DFT results

- Bi diffusion along the coincidence interface of Cu(111) with bcc Ta(110), coincidence lattice with 14:10 surface cells, θ = 10.2°, ε(Ta) = 3.1%, -2.7%: RPBE (remark: the same calculation in r2SCAN missed its lab check; an idealized interface) diffusion barrier of the Bi_CuV_Cu pair along [-101] 1.22 eV, diffusion barrier of the Bi_CuV_Cu pair along [1-21] 1.22 eV